Simulation summary

crystal & space group & method & result \\
\hline
Cr$_3$CsS$_5$ & C2/m, #12 & r2SCAN meta-GGA & m$_e$* (17° from c*) 0.72 m_e; b-axis electron effective mass 2.5 m_e; m$_e$* at 17° from a 5.5 m_e \\
Pu$_2$LiNa$_3$O$_6$ & C2/m, #12 & r2SCAN meta-GGA & m$_e$* at 6° from a 3.6 m_e; m$_e$* (6° from c*) 34 m_e \\
SrAgCsBr$_4$ & P2$_1$/m, #11 & r2SCAN+rVV10 & electron effective mass in a direction tilted 7 degrees from the c axis 0.37 m_e; b-axis electron effective mass 0.38 m_e; electron eff. mass (7° off the (100) normal) 0.41 m_e \\
Cs5ReO6 & C2/m & r2SCAN meta-GGA & m$_e$* (12° from c*) 0.81 m_e; m$_e$* at 12° from a 1.0 m_e; b-axis electron effective mass 1.1 m_e \\
MnMgBr$_4$ & P2/m, #10 & r2SCAN+U+rVV10 & b-axis electron effective mass 0.68 m_e \\
LaBiO4 & C2/c & r2SCAN meta-GGA & electron effective mass in a direction tilted 3 degrees from the c axis 0.37 m_e; b-axis electron effective mass 0.52 m_e; electron eff. mass (3° off the (100) normal) 0.55 m_e \\
Pa$_2$CsBr$_8$ & P$\bar{1}$, #2 & r2SCAN+rVV10 & [1$\bar{1}$0]-direction electron mass 2.8 m_e \\
BiCO$_3$ & R$\bar{3}$m, #166 & r2SCAN+rVV10 & effective mass of electrons in the (001) plane 0.34 m_e; m$_e$* along c 0.75 m_e \\
Rb4FeSbCl12 & P4/mmm & r2SCAN+U+rVV10 & effective mass of electrons in the (001) plane 1.1 m_e; m$_e$* along c 2.1 m_e \\
C$_6$H$_2$PO$_2$F$_5$ & P2$_1$, #4 & r2SCAN+rVV10 & b-axis electron effective mass 3.4 m_e; effective electron mass along a* 5.2 m_e; m$_e$* along c 49 m_e \\
CuAsCl & R$\bar{3}$m, #166 & r2SCAN+rVV10 & effective mass of electrons in the (001) plane 0.17 m_e; m$_e$* along c 1.0 m_e \\
ZnV2O6 & P-31m & r2SCAN meta-GGA & effective mass of electrons in the (001) plane 2.9 m_e; m$_e$* along c 5.3 m_e \\
Cs$_2$AmAs$_2$O$_8$ & I4$_1$/amd, #141 & r2SCAN meta-GGA & effective mass of electrons in the (001) plane 6.9 m_e \\
Cs3InI4 & Cmmm & r2SCAN+rVV10 & m$_e$* along c 0.33 m_e; electron effective mass along the a axis 0.70 m_e; b-axis electron effective mass 6.9 m_e \\
CeHo3S6 & P21/m & r2SCAN meta-GGA & b-axis electron effective mass 0.47 m_e; m$_e$* (8° from c*) 0.92 m_e; m$_e$* at 8° from a 1.6 m_e \\
ZnCdO$_2$ & Pmn2$_1$, #31 & r2SCAN meta-GGA & b-axis electron effective mass 0.11 m_e; m$_e$* along c 0.11 m_e; electron effective mass along the a axis 0.12 m_e \\